First-principles data

When hydrogen interstitial (H_i) in amorphous Ga-Zn oxide with Ga:Zn = 5:1 is calculated with DD-PBE0 (remark: a learned potential made the glass; not checked against measurements; leaves out levels buried in the valence band; some of its traps are shallow in r2SCAN, and may ionise in a larger cell), the standard deviation over sites of the filled Kohn-Sham defect level (charge -1, as a hydroxyl beside two trapped electrons) is 0.52 eV.